Computed values

Crystal & Case & Theory & Ga–N distance to the leaving group [Å] & Modulus of the imaginary frequency ω$_{i}$ [cm⁻¹] & Forming Ga–F bond distance [Å] & Attack angle relative to the bond to the leaving group [degrees] \\
\hline
Ga(OH)F(H$_{2}$O)-NHGa(OH)$_{2}$(H$_{2}$O) cluster model of GaN at the second transition state of gallium–nitrogen bond scission by HF$_{2}$⁻ in aqueous medium & 3 further explicit waters, etchant at 1 mol/L, a path on which the metal first binds the new group; at this point: Ga-F forms & B3LYP-D4/C-PCM & 1.945 & 82 & 2.733 & 79 \\